Simulation summary

We ran a dielectric-dependent hybrid+SOC on the β-Al0.5Ga1.5O3–β-Al1.25In0.25Ga0.5O3 heterointerface, pseudomorphic on β-Al0.5Ga1.5O3(010) (remark: this method failed a lab check: barrier for holes) and found that its VBM of β-Al0.5Ga1.5O3 relative to β-Al1.25In0.25Ga0.5O3 is 0.186 eV. We ran a dielectric-dependent hybrid+SOC on KNbO3/K0.5Ag0.5SbO3 on SrTiO3(001) and found that its VBM of KNbO3 relative to K0.5Ag0.5SbO3 is -0.488 eV, its computed bandgap of KNbO3 is 2.983 eV and its computed bandgap of K0.5Ag0.5SbO3 is 1.165 eV.